DFT results

Formula  Symmetry  Functional  Calculated lowest direct energy gap with spin–orbit effects [eV]
Tl3In3SnBr8  R-3m  r²SCAN+rVV10  1.69
BiMg2RhO6  R3  r²SCAN  0.36
Tl2Hg2PtBr8  C2/m  r²SCAN+rVV10  1.66
Cs4Th2(P2S6)3  P-1  r²SCAN+rVV10  2.77
RbKTl2Te2  P-3m1  r²SCAN+rVV10  1.22
Cs2SnSb2  Ibam  r²SCAN+rVV10  1.03
CsNaZnI4  P21/m  r²SCAN+rVV10  3.42
CuPdSbS3  P212121  r²SCAN  0.67
La2W2O7(TeO3)2  P-1  r²SCAN  3.76
Hg2Mo2O7  P-1  r²SCAN  2.46
Cs2RbSnF6  R-3m  r²SCAN  2.66
pyrite-type platinum diarsenide  -  r²SCAN  1.05